Simulation summary

With r²SCAN, we obtain for C at the Ir(111)/TiN(001) coincidence interface (one solute atom per 1.02 nm², matched at 16:11 surface cells, rotated by 4.3°, TiN strained by 3.6% and 0.3%) (remark: this method missed its lab check; an idealized interface, with no sites tried inside the TiN) a change in ideal work of separation per segregant atom, Rice-Wang thermodynamic model, segregant on the Ir fracture surface (negative if embrittling) of -0.02 eV and a segregation-induced change in ideal work of fracture per unit area, solute ending up on the Ir fracture surface of 0.00 J/m2.